DFT results

r2SCAN+rVV10//rev-vdW-DF2 run on elementary step NH₂N* + * → NHN* + H* on Ir(111) (remark: not checked against measurements) finished: reaction energy at infinite separation of the adsorbed species = -0.10 eV
DFT (r2SCAN) run on low-density amorphous structure of InGaZnO₄ at 5.53 grams per cubic centimetre, O atom (bonded to 1 In, 1 Ga and 1 Zn; to 1 In, 1 Ga and 2 Zn without the defect; 2.33 Å from the defect) at an O vacancy holding one H (charge +1; as H on metal; the missing O was bonded to 1 In, 2 Ga and 1 Zn; nearest metals Ga at 1.7 Å, In at 2.5 Å, Ga at 2.6 Å, Zn at 2.7 Å and Ga at 3.4 Å) (remark: such values missed their lab check; a learned potential made the glass) finished: C_Q(¹⁷O) = 6.29 MHz, EFG asymmetry parameter η = 0.44
DFT (r2SCAN) run on P at the grain boundary of a Σ7 (321)[1̄11] symmetric tilt bicrystal of bcc W, interstitial segregant, 2.66 atoms/nm² of boundary finished: nearest-neighbour P–W spacing (minimum) = 2.33 Å, Bader partial charge on the P solute = -1.23 e, normal expansion relative to the clean grain boundary = 0.29 Å
r2SCAN ΔSCF on r2SCAN+rVV10 geometries run on clean NiAl(110) surface, N atom (bonded to 2 C and Si, and to Al of the surface) of intact adsorbed SiH3(NMe2), adsorbate coverage of 1.08 per nm² (remark: its lab check passed, but had no case like this) finished: Fermi-referenced N 1s XPS binding energy calibrated to a single measured peak = 399.27 eV
ωB97M-V//ωB97X-D3(BJ) run on gaseous Fe(CO)(NO)⁺, triplet, cation of: carbonyl(nitrosyl)iron (remark: a ground state's spin is unsure; spin-contaminated) finished: electronic energy of the S = 2 state relative to the S = 1 state = 0.34 eV
DFT (PBEsol) run on Zr-substituted anatase TiO₂ (3 Zr on Ti sites per 8 formula units), single stress-free SQS cell, P2, axes as in undistorted anatase, a ≤ b, mechanically clamped monodomain at 0 K (remark: the same calculation in r2SCAN+rVV10 missed its lab check; a very soft mode makes the permittivity uncertain along one axis; the cell is polar, so this may be a frozen ferroelectric's response) finished: mean static relative permittivity = 84.1, static κ along the a axis = 110, εb(0) = 110, static k value in the c direction = 32.0
DFT-LDA run on wurtzite-type GaN containing Zr at 12.5% of cation sites and charge-balancing cation vacancies at 4.17% of cation sites, 0 GPa, Ga₄₀Zr₆N₄₈ quasirandom supercell, single configuration (remark: not checked against measurements) finished: square of the thickness-mode electromechanical coupling factor kt = 7.5 %
CCSD(T)//ωB97X-D3(BJ) run on gas-phase dissociative ionization e⁻ + GaHEt → GaH + C2H5⁺ + 2 e⁻ (remark: not checked against measurements) finished: 0 K thermochemical threshold energy = 9.33 eV
PBEsol (partly with r2SCAN force constants) + T-matrix and Boltzmann transport run on beta-N₄Si₃, P-on-N substitution, neutral off-center P on the N 6h site, 1×10²⁰ defects/cm³, directionally averaged (remark: the same calculation in r2SCAN missed its lab check; may not be converged in the phonon mesh; this method makes the pure crystal's conductivity far too high; a defect's relative effect may be much too large) finished: relative reduction in κph (300 K) = 48 %
HSE06 on r2SCAN geometries run on amorphous InGaZnO_x (In/Ga/Zn molar ratio 2/2/1), O atom (bonded to 1 Ga and 2 Zn; 3.09 Å from the defect) at interstitial H (charge -1; as H on metal; nearest metals Zn at 1.6 Å, In at 1.9 Å, In at 3.0 Å, Zn at 3.3 Å and Zn at 3.3 Å) (remark: such values missed their lab check; a learned potential made the glass; usually not the lowest form at this charge; includes a lasting rearrangement of the glass) finished: C_Q(¹⁷O) = 3.89 MHz
ωB97M-V/SMD//B3LYP-D4 with no outer waters run on aqueous [WO(O2)(OH)2(H2O)2], distorted pentagonal bipyramidal, singlet, ligand bound by 2 O; ligand, in any protonation state: peroxide finished: ligand O–W Wiberg bond order = 0.74, W–O(oxo) WBI = 1.78, bond order between tungsten and coordinated OH⁻ from Wiberg analysis = 0.70, smallest WBI between W and a coordinated water molecule = 0.20, highest Wiberg bond index (WBI) between W and a coordinated water molecule = 0.33
PBEsol on rescaled r2SCAN geometries (VASP) run on Al (Fm-3m), Zr on Al's site at the intrinsic stacking fault on (111), relative to its site in the bulk (remark: not checked against measurements; the reference site may not be converged) finished: segregation energy in a hexagonally stacked layer 1.2 Å from the fault centre = -0.169 eV, site energy at 3.5 Å from the fault center (cubic stacking) = -0.072 eV
binary-encounter-Bethe (BEB) theory on Hartree-Fock orbitals with an ωB97M-V threshold run on gaseous SnCl4(OH2), name: aquatetrachlorotin (remark: not checked against measurements) finished: total electron ionization cross section at 12 eV = 0.138 Å², total electron ionization cross section at 15 eV = 1.79 Å², total electron ionization cross section at 20 eV = 5.99 Å², total electron ionization cross section at 30 eV = 11.7 Å², total electron ionization cross section at 50 eV = 16.4 Å², total electron ionization cross section at 70 eV = 17.3 Å²
r2SCAN+rVV10 run on SiH2Cl2 adsorbed on chlorinated rutile TiO2(110), with 2.6 terminal Cl and 2.6 bridging Cl per nm², coverage 0.87 per nm², intact (remark: at best metastable, as a reacted form is lower in r2SCAN+rVV10) finished: q_ads (Bader, net) = 0.05 e, vacuum level shift upon adsorption = -0.31 eV
r2SCAN+rVV10//rev-vdW-DF2 run on Co(CH₂CHCH)(CO)₃* on Al/Co-terminated CoAl(110) (remark: the same calculation in rev-vdW-DF2 missed its lab check; the energy of spin polarization is rev-vdW-DF2's; the program warned about an electronic state; some starts fell apart, so it may be short-lived; the slab's lower magnetic state isn't used) finished: ΔE_form (ref. Co(s), CH₄(g), H₂O(g), H₂(g)) = 7.10 eV
r2SCAN+rVV10 run on SiH(NMe2)3 adsorbed on bare cubic TaN(100), distorted, undissociated, 0.65 molecules/nm² (remark: the thin slab distorts; the surface is metastable, as it has a lower form) finished: d_min(N_ads-Ta_surf) = 2.28 Å, d_min(H_ads-Ta_surf) = 2.05 Å, d_min(Si_ads-N_surf) = 1.79 Å, largest Δr(Si–N) upon adsorption = 0.268 Å, largest Δr(Si–H) upon adsorption = 0.067 Å, largest Δr(C–N) upon adsorption = 0.031 Å